A random substitutional alloy of Pb$_{0.5}$Y$_{0.5}$Te in Fm$\bar{3}$m was studied in r2SCAN+rVV10 (remark: The cell didn't keep the structure that is given, since its atoms moved up to 2.0 Å from their sites, so its values are those of a distorted form), where its mean atomic volume equals 33.9 Å^3/atom. The (10-10) surface of SrRh2O6 in P-31m (ending in half a plane of SrO2 over Rh) was studied in r²SCAN, where its on-site magnetic moment μ of the outermost Rh atoms equals 0.64 Bohr magnetons. The (100) surface of TlTi5Se8 in C2/m (ending in Se over Ti) was studied in r²SCAN, where its electron work function equals 4.55 eV. GaSnICl4 in C2/m was studied in r2SCAN+rVV10, where its energy above the hull (EAH) equals 31 meV atom⁻¹, its cohesive energy E$_c$ equals 3.03 eV per atom, its density equals 3.20 g/cc and its formation energy with SOC equals -1.136 eV per atom. Within HSE, the KNaNdNbO$_5$ (001) surface in P4/nmm (a half layer of K termination above O, from the bulk band edges) (remark: 4f levels left out) is found to have a CBM depth below vacuum of 0.22 eV. Within r2SCAN with HSE06 band edges, Li on Ga's site in ZnInGaO4 in R3m is found to have an E(2-/-) - E$_{VBM}$ of 1.79 eV and an E$_{CBM}$ - E(2-/-) of 1.22 eV. An oxygen self-interstitial (O$_{i}$) in Pb$_5$O$_4$(SO$_4$) in P2$_1$/c was studied in DD-RSH-CAM (remark: further charges may be stable), where its E(0/2+) - E$_{VBM}$ equals 1.23 eV, its E$_{CBM}$ - E(0/2+) equals 3.03 eV, its E(2-/0) - E$_{VBM}$ equals 2.08 eV and its E$_{CBM}$ - E(2-/0) equals 2.18 eV. Within r²SCAN, SnNbS$_2$ in P6$_3$/mmc is found to have a shortest Nb–S bond length of 2.48 Å and a shortest Sn–S bond length of 2.81 Å. C on O's site in Ge(SeO3)2 in P21/c (site 4e at 0.28 0.16 0.98, in the growth that favours it most) was studied in r2SCAN with HSE06 band edges, where its E$_{form}$ at the VBM (q = +1) equals 3.25 eV, its E$_{form}$ at the VBM (q = -1) equals 9.84 eV and its E$_{form}$ at the VBM (q = -2) equals 13.87 eV. Within r2SCAN with HSE06 band edges, C on O's site in CaH2P2O7 in C2/c (site 4e at 0 0.53 0.25) (remark: further charges may be stable) is found to have an E(2-/-) - E$_{VBM}$ of 5.05 eV and an E$_{CBM}$ - E(2-/-) of 2.65 eV. Antimony replacing gallium (SbGa) in wurtzite GaN was studied in r2SCAN with HSE06 band edges (remark: further charges may be stable), where its unpaired electron count at charge +2 equals 0.00, its unpaired electron count at charge +1 equals 1 and its unpaired electron count at charge 0 equals 0.00. Interstitial Li in Ca2Sn in Pnma was studied in HSE, where its E(0/+) - E$_{VBM}$ equals 0.39 eV and its E$_{CBM}$ - E(0/+) equals 0.00 eV. Within r²SCAN, the HfMn$_2$ (0001) surface in P6$_3$/mmc (a half layer of Mn termination above Hf) is found to have an electron work function of 3.33 eV. Within r2SCAN+rVV10 with HSE06 band edges, a sodium-on-magnesium antisite (NaMg) in Na$_{14}$Mg$_2$Te$_9$ in P$\bar{3}$ (remark: further charges may be stable) is found to have an E(-/0) - E$_{VBM}$ of 0.99 eV and an E$_{CBM}$ - E(-/0) of 2.04 eV. A silicon vacancy (VSi) in 3C-SiC was studied in HSE (remark: v_Si can rearrange into a lower defect; shallow levels aren't counted), where its most negative stable charge state equals -1 e. Within r2SCAN+rVV10, AgCuBrCl$_2$ in P$\bar{1}$ is found to have a formation energy per atom of -0.62 eV per atom.